CoRu3 [P4/mmm] | PBEsol+DMFT | largest lasting moment of a d shell in the paramagnet: 0.411 μB | largest instantaneous moment of a d shell: 1.591 μB | mass enhancement of the quasiparticles: 1.411
BiCuO4 [Cmmm], biaxially strained by +1% in the (001) plane, cell otherwise fixed | MGGAC | density of states within about 0.2 eV of the Fermi level: 0.396 states/eV per atom